Formula, Symmetry, System, Method, Remark, Result
tetragonal Al₂PtSiSr, I4mm, -, OFR2, -, mean density of states in a window of roughly ±0.2 eV centred on E_F 0.359 states/eV per atom
orthorhombic N₃Sc₂Zr, Immm, "(001)-oriented surface, slab thickness = 14.3 Å", DFT-PBEsol, -, mean density of states in a window of roughly ±0.2 eV centred on E_F 0.259 states/eV per atom
monoclinic N₆ScZr₅, C2/m, "(010)-oriented surface, slab thickness = 4.8 Å", DFT-r2SCAN, -, mean density of states in a window of roughly ±0.2 eV centred on E_F 0.596 states/eV per atom
orthorhombic FeGeMn, Pnma, "(100)-oriented surface, slab thickness = 12.8 Å", DFT-HSE06, -, mean density of states in a window of roughly ±0.2 eV centred on E_F 0.283 states/eV per atom; spin polarisation of the electronic states near the Fermi level 3.78 %; largest atomic spin magnetic moment 3.978 μB
VAu3, P4/nmm, "(110) surface, 4.4 Å film", DFT-HSE06, -, mean density of states in a window of roughly ±0.2 eV centred on E_F 0.440 states/eV per atom
Nb2Ni2GeSi, Pmc21, "(110) surface, 9.8 Å film", HSE12s, -, mean density of states in a window of roughly ±0.2 eV centred on E_F 0.461 states/eV per atom
tetragonal Pt₄Sc₅Zn, P4/mmm, "(101)-oriented surface, slab thickness = 13.0 Å", DFT-HSE06, -, mean density of states in a window of roughly ±0.2 eV centred on E_F 0.438 states/eV per atom
eta-AuSn₄, Ccce, "(010)-oriented surface, slab thickness = 11.8 Å", vdW-DF-C09, doubtful, mean density of states in a window of roughly ±0.2 eV centred on E_F 0.525 states/eV per atom
tetragonal AlCaZn₃, I4mm, "(100)-oriented surface, slab thickness = 6.2 Å", DFT-PBEsol, -, mean density of states in a window of roughly ±0.2 eV centred on E_F 0.680 states/eV per atom
monoclinic MoTa₃W, C2/m, "(010)-oriented surface, slab thickness = 4.5 Å", vdW-DF2, -, mean density of states in a window of roughly ±0.2 eV centred on E_F 1.298 states/eV per atom
orthorhombic AuY₂, Pnma, "(001)-oriented surface, slab thickness = 13.3 Å", r2SCAN+D3(BJ), -, mean density of states in a window of roughly ±0.2 eV centred on E_F 0.943 states/eV per atom
Al₂B₆Mg, -, "(10-10) film, t_film ≈ 14 Å, surface ∥ parent {11-20}_hex, Sn replacing the outermost Al", DFT-HSE06, -, mean density of states in a window of roughly ±0.2 eV centred on E_F 0.142 states/eV per atom
HfMn2P2, I4/mmm, "(100) surface, 3.8 Å film", DFT-HSE06, -, mean density of states in a window of roughly ±0.2 eV centred on E_F 0.469 states/eV per atom; spin polarisation of the electronic states near the Fermi level -38.11 %; largest atomic spin magnetic moment 4.018 μB
cubic GaGePt, F4̄3m, -, DFT-PBEsol, -, mean density of states in a window of roughly ±0.2 eV centred on E_F 0.331 states/eV per atom; mean carrier speed at the Fermi energy 9.197 10⁵ m/s; G_VRH 25.26 GPa; modulus of elasticity (Hill average) 71.21 GPa; elastic stiffness coefficient c11 157.3 GPa; elastic stiffness coefficient c12 118.0 GPa
monoclinic CuGa₃In, P2₁/m, "(010)-oriented surface, slab thickness = 5.8 Å", DFT-HSE06, -, mean density of states in a window of roughly ±0.2 eV centred on E_F 0.318 states/eV per atom
monoclinic Sb₅Sc₆Se, C2/m, "(010)-oriented surface, slab thickness = 12.2 Å", DFT-r2SCAN, -, mean density of states in a window of roughly ±0.2 eV centred on E_F 0.392 states/eV per atom
SrAuAg, P-6m2, "(11-20) surface, 9.4 Å film", DFT (LDA), -, mean density of states in a window of roughly ±0.2 eV centred on E_F 0.354 states/eV per atom
tetragonal Ag₄La₅Y, P4/mmm, "(110)-oriented surface, slab thickness = 5.3 Å", DFT-HSE06, doubtful, mean density of states in a window of roughly ±0.2 eV centred on E_F 1.087 states/eV per atom
BaPdAs, P-6m2, "(11-20) surface, 6.5 Å film", PBEsol+SOC, -, mean density of states in a window of roughly ±0.2 eV centred on E_F 1.067 states/eV per atom
RuB, Immm, "(010) surface, 12.3 Å film", r2SCAN+SOC, -, mean density of states in a window of roughly ±0.2 eV centred on E_F 0.455 states/eV per atom
Sc4Cu2ZnAl, R-3m, "(11-20) surface, 7.0 Å film", DFT-PBEsol, -, mean density of states in a window of roughly ±0.2 eV centred on E_F 0.986 states/eV per atom
Au6CuSn12, R-3, "(0001) surface, 7.6 Å film", DFT-HSE06, -, mean density of states in a window of roughly ±0.2 eV centred on E_F 0.355 states/eV per atom
orthorhombic GeNiZr, Pnma, "(001)-oriented surface, slab thickness = 10.9 Å", DFT-PBEsol, -, mean density of states in a window of roughly ±0.2 eV centred on E_F 0.688 states/eV per atom
hexagonal Mg₅Zn, P6̄m2, -, r2SCAN+D3(BJ), -, mean density of states in a window of roughly ±0.2 eV centred on E_F 0.353 states/eV per atom